* In₂ZrCl₆ (P3̄m1), on the lattice of In2TiCl6: DD-RSH-CAM theoretical bandgap energy 4.0 eV
* HfZrMn4 (F-43m), spins up-up-down-down: PBEsol net magnetization 0.0 μ_B/atom
* YAgO₂ (R3̄m): B3PW91 theoretical smallest direct gap 4.794 eV
* Pt₂In₃ (P3̄m1), -4.5% uniaxial strain along [0001]: optB86b-vdW density of states N(E) averaged over approximately EF ± 0.2 eV 0.243 states/eV per atom
* InBi (P4/nmm), -1% uniaxial strain along [110]: r2SCAN-L longitudinal stress in uniaxial tension (+) or compression (−) -0.334 GPa
* CoPdNi2Si4 (Pm), +3% biaxial strain in the (001) plane: PET-MAD-S 1.6 (machine-learned potential) ΔE vs. the undeformed cell 17.87 meV per atom, average in-plane stress (tensile positive) 7.142 GPa
* Mg₅PrY₂ (I4/mmm): SevenNet-0 (machine-learned potential) atomic volume 27 Å³/atom
* Zr4TaC5 (I4/m): PET-OMat-S (machine-learned potential) atomic volume 13 Å³/atom
* AuNCO (Pm): GW (G₀W₀@HSE06) theoretical bandgap energy 1.7 eV
* Ti₂Co₃NiAl₁₀ (Amm2): PBEsol theoretical bandgap energy 0.0 eV
* CdZn₃Se₄ (I4̄2m): MACE-MPA-0 (machine-learned potential) atomic volume 25 Å³/atom
* FeCu₂ (Fmmm), -0.75% biaxial strain in the (001) plane: MACE-MPA-0 (machine-learned potential) (remark: not the ground state) ΔE vs. the undeformed cell 0.745 meV per atom, average in-plane stress (tensile positive) -1.337 GPa
* Ge2ZrTiO6 (Pm): SOGGA11-X theoretical bandgap energy 5.6 eV
* Cs₃Na₆SbAs₂O₁₂ (I222): SevenNet-0 (machine-learned potential) lowest optical-branch frequency at the BZ center (negative for an imaginary mode) 50.98 1/cm
* C₂₆H₂₆I₂N₂S₃ (P1̄): PBEsol+D3(BJ) me* 1.74 m_e
* Co7Al2 (P-3m1), no spin: PBEsol density of states N(E) averaged over approximately EF ± 0.4 eV 2.258 states/eV per atom, E − E(FM start) 194.8 meV per Co atom